| compound | theory | remark | result |
|---|---|---|---|
| crystalline Ti3AlN4 on amorphous Al2O3 with 4.5 O/nm² between them | r²SCAN | a learned potential made the glass | Φm of the separated electrode 5.870 eV |
| crystalline W3AlN4 in contact with a-HfO2, with 2 O/nm² at the interface | r²SCAN | a learned potential made the glass | Φm of the separated electrode 5.395 eV; W_sep (unrelaxed) 2.554 J/m^2 |
| crystalline HfMoC2 in contact with a-Al2O3 | r²SCAN | a learned potential made the glass | Φm of the separated electrode 3.537 eV; W_sep (unrelaxed) 1.506 J/m^2 |
| crystalline Ru3Ti in contact with a-ZrO2, with 7 O/nm² at the interface | r²SCAN | a learned potential made the glass | Φm of the separated electrode 4.935 eV; W_sep (unrelaxed) 3.669 J/m^2 |
| crystalline Mo3Cu in contact with a-ZrO2, with 4.5 O/nm² at the interface | r²SCAN | a learned potential made the glass | Φm of the separated electrode 5.271 eV; W_sep (unrelaxed) 2.651 J/m^2 |
| crystalline IrNb in contact with a-HfO2, with 7 O/nm² at the interface | r²SCAN | a learned potential made the glass | Φm of the separated electrode 5.116 eV; W_sep (unrelaxed) 3.390 J/m^2 |
| crystalline CuRu in contact with a-ZrO2, with 4.5 O/nm² at the interface | r²SCAN | a learned potential made the glass | Φm of the separated electrode 5.937 eV; W_sep (unrelaxed) 2.224 J/m^2 |
| IrSi3 in contact with a-HfO2 | r²SCAN | a learned potential made the glass | Φm of the separated electrode 4.719 eV; W_sep (unrelaxed) 2.011 J/m^2 |
| largely disordered Sc3Pt in contact with a-HfSiO4, with 2 O/nm² at the interface | r²SCAN | a learned potential made the glass | Φm of the separated electrode 3.126 eV; W_sep (unrelaxed) 3.500 J/m^2 |
| crystalline Pt3Mg in contact with a-Al2O3 | r²SCAN | a learned potential made the glass | Φm of the separated electrode 4.329 eV; W_sep (unrelaxed) 2.037 J/m^2 |
| Zr3Os in contact with a-HfSiO4 | r²SCAN | a learned potential made the glass | Φm of the separated electrode 3.226 eV; W_sep (unrelaxed) 2.481 J/m^2 |
| Co3Ir in contact with a-HfO2 | r²SCAN | a learned potential made the glass | Φm of the separated electrode 4.450 eV; W_sep (unrelaxed) 2.036 J/m^2 |
| crystalline ScVN2 in contact with a-HfO2 | r²SCAN | a learned potential made the glass | Φm of the separated electrode 2.682 eV; W_sep (unrelaxed) 1.961 J/m^2 |
| crystalline NbW in contact with a-ZrO2, with 4.5 O/nm² at the interface | r²SCAN | a learned potential made the glass | Φm of the separated electrode 5.191 eV; W_sep (unrelaxed) 3.566 J/m^2 |
| largely disordered Ir3Sr on amorphous Al2O3 | r²SCAN | a learned potential made the glass | Φm of the separated electrode 2.572 eV; W_sep (unrelaxed) 3.173 J/m^2 |
| crystalline V3Al in contact with a-ZrO2, with 7 O/nm² at the interface | r²SCAN | a learned potential made the glass | Φm of the separated electrode 4.944 eV; W_sep (unrelaxed) 2.645 J/m^2 |
| Hf3Pb in contact with a-Al2O3 | r²SCAN | a learned potential made the glass | Φm of the separated electrode 3.715 eV; W_sep (unrelaxed) 1.574 J/m^2 |
| largely disordered Zr3Cr in contact with a-HfSiO4, with 7 O/nm² at the interface | r²SCAN | a learned potential made the glass | Φm of the separated electrode 3.314 eV |
| crystalline NbAlN2 in contact with a-HfO2, with 4.5 O/nm² at the interface | r²SCAN | a learned potential made the glass | Φm of the separated electrode 5.807 eV |
| largely disordered CdRe in contact with a-HfO2, with 2 O/nm² at the interface | r²SCAN | a learned potential made the glass | Φm of the separated electrode 4.718 eV; W_sep (unrelaxed) 2.257 J/m^2 |
| crystalline V3W in contact with a-ZrO2, with 7 O/nm² at the interface | r²SCAN | a learned potential made the glass | Φm of the separated electrode 5.112 eV; W_sep (unrelaxed) 2.615 J/m^2 |
| crystalline Ru3Tc in contact with a-HfO2, with 2 O/nm² at the interface | r²SCAN | a learned potential made the glass | Φm of the separated electrode 5.310 eV; W_sep (unrelaxed) 1.783 J/m^2 |
| crystalline Pd in contact with a-Al2O3, with 4.5 O/nm² at the interface | r²SCAN | a learned potential made the glass | Φm of the separated electrode 5.991 eV; W_sep (unrelaxed) 1.479 J/m^2 |
| crystalline Ag in contact with a-Al2O3, with 2 O/nm² at the interface | r²SCAN | a learned potential made the glass | Φm of the separated electrode 5.504 eV; W_sep (unrelaxed) 1.718 J/m^2 |